First-principles data

[r2SCAN+rVV10] Sr2AcPaP4 in P2/m: mean Bader charge (Sr) = 1.44 e, mean Bader charge (Ac) = 1.84 e, mean Bader charge (Pa) = 2.03 e, mean Bader charge (P) = -1.69 e
[r2SCAN] Nb2PtAu in Cmmm: mean Bader charge (Nb) = 1.05 e, mean Bader charge (Pt) = -1.13 e, mean Bader charge (Au) = -0.97 e
[r2SCAN] TaPtCuZn in F-43m: mean Bader charge (Ta) = 1.47 e, mean Bader charge (Pt) = -1.56 e, mean Bader charge (Cu) = -0.23 e, mean Bader charge (Zn) = 0.31 e
[r2SCAN+rVV10] PbUS3 in Pnma: mean Bader charge (Pb) = 1.07 e, mean Bader charge (U) = 2.10 e, mean Bader charge (S) = -1.06 e
[r2SCAN+U] Ce(OH)2Cl in P21/m: mean Bader charge (Ce) = 2.22 e, mean Bader charge (O) = -1.30 e, mean Bader charge (H) = 0.58 e, mean Bader charge (Cl) = -0.78 e
[r2SCAN] Ba2YCu5S6 in C2/m: mean Bader charge (Ba) = 1.47 e, mean Bader charge (Y) = 1.99 e, mean Bader charge (Cu) = 0.41 e, mean Bader charge (S) = -1.17 e
[r2SCAN] FeAu2 in I4/mmm: mean Bader charge (Fe) = 0.77 e, mean Bader charge (Au) = -0.38 e
[r2SCAN] Pd6Au2BP in R-3: mean Bader charge (Pd) = 0.00 e, mean Bader charge (Au) = -0.15 e, mean Bader charge (B) = 0.27 e, mean Bader charge (P) = 0.05 e
[r2SCAN] FeTi3Te6 in R-3: mean Bader charge (Fe) = 0.70 e, mean Bader charge (Ti) = 1.45 e, mean Bader charge (Te) = -0.84 e
[r2SCAN] Zr8NS2 in C2/m: mean Bader charge (Zr) = 0.67 e, mean Bader charge (N) = -1.96 e, mean Bader charge (S) = -1.68 e
[r2SCAN] Cu2ZnF8 in P4/mcc: mean Bader charge (Cu) = 1.60 e, mean Bader charge (Zn) = 1.59 e, mean Bader charge (F) = -0.60 e
[r2SCAN+U+rVV10] KVCl4 in I41/amd: mean Bader charge (K) = 0.88 e, mean Bader charge (V) = 1.75 e, mean Bader charge (Cl) = -0.66 e
[r2SCAN] BaLuCuS3 in Cmcm: mean Bader charge (Ba) = 1.49 e, mean Bader charge (Lu) = 1.97 e, mean Bader charge (Cu) = 0.41 e, mean Bader charge (S) = -1.29 e
[r2SCAN] Hf2MnAl3 in R-3m: mean Bader charge (Hf) = 1.00 e, mean Bader charge (Mn) = -1.11 e, mean Bader charge (Al) = -0.30 e
[r2SCAN+U] Bi2ScCrO6 in P21/c: mean Bader charge (Bi) = 1.93 e, mean Bader charge (Sc) = 2.08 e, mean Bader charge (Cr) = 1.88 e, mean Bader charge (O) = -1.30 e
[r2SCAN] Pd8InSb2 in Cm: mean Bader charge (Pd) = -0.26 e, mean Bader charge (In) = 0.78 e, mean Bader charge (Sb) = 0.65 e
[r2SCAN] ScHfAu in P4mm: mean Bader charge (Sc) = 1.50 e, mean Bader charge (Hf) = 0.28 e, mean Bader charge (Au) = -1.70 e
[r2SCAN] Sc9In2Ga in P4/mmm: mean Bader charge (Sc) = 0.84 e, mean Bader charge (In) = -2.42 e, mean Bader charge (Ga) = -2.39 e
[r2SCAN+rVV10] Cs2CeIn2As4 in C2/m: mean Bader charge (Cs) = 0.74 e, mean Bader charge (Ce) = 1.64 e, mean Bader charge (In) = 0.66 e, mean Bader charge (As) = -1.11 e
[r2SCAN] MgHfPt2Al2 in P-3m1: mean Bader charge (Mg) = 1.61 e, mean Bader charge (Hf) = 1.68 e, mean Bader charge (Pt) = -3.33 e, mean Bader charge (Al) = 1.68 e
[r2SCAN] LaCm3(PO4)4 in Cm: mean Bader charge (La) = 2.29 e, mean Bader charge (Cm) = 2.26 e, mean Bader charge (P) = 3.88 e, mean Bader charge (O) = -1.54 e
[r2SCAN+rVV10] La2Tc2Cl in P63/mmc: mean Bader charge (La) = 1.37 e, mean Bader charge (Tc) = -0.94 e, mean Bader charge (Cl) = -0.87 e
[r2SCAN] K2CaPbF6 in P21/c: mean Bader charge (K) = 0.89 e, mean Bader charge (Ca) = 1.67 e, mean Bader charge (Pb) = 1.58 e, mean Bader charge (F) = -0.84 e
[r2SCAN] PdCuAg2 in F-43m: mean Bader charge (Pd) = -0.27 e, mean Bader charge (Cu) = 0.19 e, mean Bader charge (Ag) = 0.04 e
[r2SCAN] Hf3Ni2Zn9 in Immm: mean Bader charge (Hf) = 1.49 e, mean Bader charge (Ni) = -0.62 e, mean Bader charge (Zn) = -0.36 e
[r2SCAN] PtTlH4 in C2/c: mean Bader charge (Pt) = 0.10 e, mean Bader charge (Tl) = 0.62 e, mean Bader charge (H) = -0.18 e
[r2SCAN] Ba4Ti11O26 in P1: mean Bader charge (Ba) = 1.65 e, mean Bader charge (Ti) = 2.31 e, mean Bader charge (O) = -1.23 e
[r2SCAN] SrRhZn2 in Cmcm: mean Bader charge (Sr) = 1.35 e, mean Bader charge (Rh) = -1.14 e, mean Bader charge (Zn) = -0.10 e
[r2SCAN+rVV10] CaLa3N in Pm-3m: mean Bader charge (Ca) = 0.98 e, mean Bader charge (La) = 0.30 e, mean Bader charge (N) = -1.87 e
[r2SCAN] Ag2GeO4 in Fddd: mean Bader charge (Ag) = 1.03 e, mean Bader charge (Ge) = 2.40 e, mean Bader charge (O) = -1.11 e
[r2SCAN] HfNi4Al3 in R-3m: mean Bader charge (Hf) = 1.53 e, mean Bader charge (Ni) = -1.63 e, mean Bader charge (Al) = 1.66 e
[r2SCAN+rVV10] LaAuTe2 in Pbcm: mean Bader charge (La) = 1.73 e, mean Bader charge (Au) = -0.42 e, mean Bader charge (Te) = -0.65 e